When hole carriers in monoclinic SnI2 (stannous iodide) (space group C2/m) is calculated with HSE06 + spin-orbit coupling, the highest power factor over relaxation time (300 K) is 7.1 ×10¹⁰ W/(m K² s), the highest power factor over relaxation time (600 K) is 16 ×10¹⁰ W/(m K² s) and the highest power factor over relaxation time (900 K) is 19 ×10¹⁰ W/(m K² s).
We ran HSE06 + spin-orbit coupling on conduction electrons in monoclinic Ag2BaSiTe2Se2 (space group C2) and found that its highest power factor over relaxation time (300 K) is 3.5 ×10¹⁰ W/(m K² s), its highest power factor over relaxation time (600 K) is 13 ×10¹⁰ W/(m K² s) and its highest power factor over relaxation time (900 K) is 22 ×10¹⁰ W/(m K² s).